When Re<sub>2</sub>Eu (Fd-3m) is calculated with r²SCAN, the modulus of elasticity in shear is 42 GPa and the tensile modulus is 117 GPa.

When gold(III) oxide (Fdd2) is calculated with r²SCAN+rVV10, the modulus of elasticity in shear is 46 GPa and the tensile modulus is 123 GPa.

When Rh3Tl4Pb2 (I4/mcm) is calculated with r²SCAN, the modulus of elasticity in shear is 31 GPa and the tensile modulus is 83 GPa.

When antifluorite sodium oxide is calculated with GGA-PBE, the modulus of elasticity in shear is 30.3 GPa and the tensile modulus is 74 GPa.

We ran GGA-PBE on Al<sub>2</sub>TiSi (I-4m2) and found that its modulus of elasticity in shear is 89 GPa and its tensile modulus is 213 GPa.

We ran r²SCAN on Fe<sub>2</sub>ScSi<sub>2</sub> (I4/mmm) and found that its modulus of elasticity in shear is 62 GPa and its tensile modulus is 162 GPa.

We ran r²SCAN on beta-cadmium uranate and found that its modulus of elasticity in shear is 44 GPa and its tensile modulus is 120 GPa.

When NiCr<sub>2</sub>B<sub>2</sub> (Immm) is calculated with r²SCAN, the modulus of elasticity in shear is 175.5 GPa and the tensile modulus is 414 GPa.

When Al<sub>2</sub>Ni<sub>3</sub>Mn (P-3m1) is calculated with r²SCAN, the modulus of elasticity in shear is 69 GPa and the tensile modulus is 183 GPa.

We ran GGA-PBE on BeCoTbSi (Cmcm) and found that its modulus of elasticity in shear is 74.1 GPa and its tensile modulus is 183 GPa.

We ran r²SCAN on NiNbB (P-62m) and found that its modulus of elasticity in shear is 135.4 GPa and its tensile modulus is 348 GPa.

When Mn3Si (Pm-3n) (no spin) is calculated with GGA-PBE, the modulus of elasticity in shear is 102 GPa and the tensile modulus is 270 GPa.

When Al<sub>4</sub>Pt<sub>2</sub>Ni<sub>3</sub>Rb (R-3m) is calculated with r²SCAN, the modulus of elasticity in shear is 24 GPa and the tensile modulus is 64 GPa.

We ran r²SCAN+rVV10 on pyrite-type CdS<sub>2</sub> and found that its modulus of elasticity in shear is 28 GPa and its tensile modulus is 73 GPa.

When Be<sub>2</sub>NaRbF<sub>6</sub> (P2<sub>1</sub>) is calculated with r²SCAN, the modulus of elasticity in shear is 12.8 GPa and the tensile modulus is 32 GPa.

We ran r²SCAN on scandium(III) sulfide (Fddd) (without spin polarization) and found that its modulus of elasticity in shear is 42 GPa and its tensile modulus is 102 GPa.

When NaKBr<sub>2</sub> (R-3m) is calculated with GGA-PBE, the modulus of elasticity in shear is 8.7 GPa and the tensile modulus is 22 GPa.

We ran r²SCAN on ZnCuPt<sub>2</sub> (I4/mmm) and found that its modulus of elasticity in shear is 65 GPa and its tensile modulus is 176 GPa.

When TaI<sub>2</sub>Br<sub>3</sub> (C2/m) is calculated with r²SCAN+rVV10, the modulus of elasticity in shear is 6 GPa and the tensile modulus is 16 GPa.

We ran r²SCAN on AuPd2EuP (P4/nmm, no. 129) and found that its modulus of elasticity in shear is 35 GPa and its tensile modulus is 94 GPa.

We ran r²SCAN on RhRu<sub>2</sub>V (Cmcm) and found that its modulus of elasticity in shear is 134 GPa and its tensile modulus is 347 GPa.

When ReBiO<sub>4</sub> (Cmcm) is calculated with r²SCAN, the modulus of elasticity in shear is 69 GPa and the tensile modulus is 180 GPa.

We ran GGA-PBE on Sn<sub>4</sub>Pd<sub>4</sub>Er<sub>3</sub> (Immm) and found that its modulus of elasticity in shear is 33.7 GPa and its tensile modulus is 91 GPa.

We ran r²SCAN on Be<sub>3</sub>SiB<sub>2</sub> (Pn-3m) (without spin polarization) and found that its modulus of elasticity in shear is 189 GPa and its tensile modulus is 411 GPa.